DFT results

r²SCAN gives MgZn2S3 (R3m) a lattice parameter along the a axis of 3.869 Å, a lattice parameter c of 28.53 Å, a density of 3.385 g cm⁻³ and a nearest-neighbor distance averaged over all atoms of 2.351 Å.
r²SCAN gives Ti6Ga2C (P4/mmm) (-2% uniaxial strain along [001]) a lattice parameter along the a axis of 4.151 Å, a lattice parameter c of 7.819 Å, a density of 5.407 g cm⁻³, a nearest-neighbor distance averaged over all atoms of 2.401 Å, a minimum distance from C to its nearest neighbors of 2.075 Å and a longest C–neighbour distance in the first coordination sphere of 2.092 Å.
r²SCAN gives La2PtSe (P4/mmm) a lattice parameter along the a axis of 4.298 Å, a lattice parameter c of 6.122 Å, a density of 8.102 g cm⁻³ and a nearest-neighbor distance averaged over all atoms of 3.039 Å.
HSE gives In2O3 (C2/m) a lattice parameter along the a axis of 13.69 Å, a lattice constant b of 3.292 Å, a lattice parameter c of 8.283 Å, a density of 7.574 g cm⁻³, a nearest-neighbor distance averaged over all atoms of 2.128 Å and a conventional-cell β of 101.8 °. In experiments on In2O3 (bcc, Ia-3), the density is 7.18 g/cm³.
HSE predicts that ordered CdSe0.5Te0.5 (I-42d) (at 0.5 GPa) has a lattice parameter along the a axis of 6.331 Å, a lattice parameter c of 12.64 Å, a density of 5.654 g cm⁻³, a nearest-neighbor distance averaged over all atoms of 2.703 Å, a minimum distance from Te to its nearest neighbors of 2.821 Å and a longest Te–neighbour distance in the first coordination sphere of 2.821 Å.
r²SCAN predicts that TiWCoCu (Pmmm) has a lattice parameter along the a axis of 3.559 Å, a lattice constant b of 3.757 Å, a lattice parameter c of 3.936 Å, a density of 11.18 g cm⁻³, a nearest-neighbor distance averaged over all atoms of 2.588 Å and a minimum distance from Ti to its nearest neighbors of 2.588 Å.
r²SCAN gives M-type LuTaO4 (C2/c) a lattice parameter along the a axis of 6.917 Å, a lattice constant b of 10.83 Å, a lattice parameter c of 5.025 Å, a density of 9.822 g cm⁻³, a nearest-neighbor distance averaged over all atoms of 1.953 Å and a conventional-cell β of 131.0 °. Experiment gives LuTaO4 (phase not stated) a density of 9.75 g/cm³.
r²SCAN predicts that Ta2MoN3 (R32) has a lattice parameter along the a axis of 5.058 Å, a lattice parameter c of 8.567 Å, a density of 13.12 g cm⁻³, a nearest-neighbor distance averaged over all atoms of 2.201 Å, a minimum distance from N to its nearest neighbors of 2.198 Å and a longest N–neighbour distance in the first coordination sphere of 2.218 Å.